We ran DFT-PBEsol on Co diffusion along the Σ13 (431)[-111] symmetric tilt grain boundary in fcc Cu (remark: the same calculation in r2SCAN missed its lab check; may depend on the cell's width) and found that its migration energy of the Co interstitial or interstitialcy along [-111] is 1.56 eV and its migration energy of the Co interstitial or interstitialcy along [2-57] is 1.56 eV.